crystal, symmetry, case, method, remark, result, measured
MgCdF4, P4/mmm, -, LDA, -, mean electron mass 0.44 electron masses, -
MgZn2O3, P3m1, "(11-20) surface, 9.7 Å film", PBEsol, -, ionization potential 5.68 eV, -
MgAl2H8, -, 2D sheet, PBEsol, -, ionization potential 7.73 eV, -
orthorhombic CoNiGeSi (010) surface, "Pmc21, orthorhombic", 5.9 Å film, PBE, -, surface energy 1.92 J/m², -
trigonal TiMoN2, "P-3m1, trigonal", "O-on-N substitution (ON), 1 in 18", PBEsol, -, lattice constant a 2.830 Å; lattice constant c 5.544 Å; mean distance from the doped site to its 6 nearest neighbours 2.180 Å; change in volume per atom 0.044 %, -
orthorhombic HfZrCN, "Pmn21, orthorhombic", -, MACE-MPA-0 (machine-learned potential), -, bulk modulus 252 GPa, -
HfZrC2, R-3m, -, PBEsol, "doubtful: the k-mesh, or the interpolation on it, may be too coarse", density of states within about 0.4 eV of the Fermi level 0.101 states/eV per atom, -
orthorhombic Zn2SiO4 (010) surface, "Pbam, orthorhombic", 4.7 Å film, PBE, doubtful: it includes the strain energy of another functional's geometry, surface energy 1.00 J/m², -
tetragonal Zn4ZrSb2As2, "P4/mmm, tetragonal", "Hf-on-Zr substitution (HfZr), 1 in 4", MACE-MPA-0 (machine-learned potential), -, substitution energy 0.27 eV, -
Cu2O, Pn-3m, "(111) surface, 12.4 Å film", rigid-ion Morse (force field), -, surface energy 0.73 J/m², -
tetragonal ordered Hf0.5Zr0.5O2 (110) surface, "I41/a, tetragonal", 5.4 Å film, PBEsol, -, computed band gap 2.90 eV, -
HfGeO4, I41/a, "(001) surface, 5.2 Å film", LDA, -, computed smallest direct gap 3.622 eV, -
rhombohedral Zr3NbC4, "R-3m, rhombohedral", -, r2SCAN, -, density of states within about 0.4 eV of the Fermi level 0.229 states/eV per atom, -
tetragonal GeO2 (101) surface, -, 9.7 Å film, PBEsol, -, ionization potential 7.42 eV, -
wurtzite InP, P63mc, "neutral P vacancy, 36-atom cell, In-rich", PET-OMat-S+D3(BJ) (machine-learned potential), -, defect formation energy 1.86 eV, -
orthorhombic CuCrSnS4, "Imma, orthorhombic", "Hf-on-Sn substitution (HfSn), 1 in 4", HSE06, -, computed widest gap near the Fermi level 0.987 eV; computed gap between filled and empty levels 0.987 eV; net spin moment of the cell 0.000 μB; largest spin moment on one atom 2.984 μB, "undoped CuCrSnS4 (cubic, Fd-3m): band gap 0.9 eV"